Formula, Symmetry, Functional, Result, lab value
chalcopyrite ZnGeAs2, I-42d, r²SCAN, c-axis lattice parameter 11.206 Å, "a = 5.67, c = 11.14 Å (chalcopyrite)"
zirconium(IV) oxide (ZrO2), P42/nmc, HSE06, calculated min. direct gap 5.84 eV, "ZrO2 (tetragonal, P42/nmc): smallest direct gap = 5.87 eV (film, nanostructure, 5 nm layers in Al2O3 nanolaminate, Al2O3 absorption subtracted, optical transmission and reflection)"